Calculated properties

Crystal	Symmetry	Case	Functional	Lowest optical-branch frequency at the BZ center (negative for an imaginary mode) [cm-1]
TiAg3	P6_3/mmc	+2% isotropic strain within the (0001) plane	DFT (PBEsol)	56.54
YPd2Sn	Fm-3m	at 2.5 GPa	HSEsol	65.54
ordered GaTe0.5S0.5	P-3m1	+4.5% shear deformation between [1-100] and [0001]	rVV10	14.53
silicon carbide (SiC)	C2/m	uniaxial strain ∥ [100]: -2.4%	hybrid DFT (HSE06)	226.4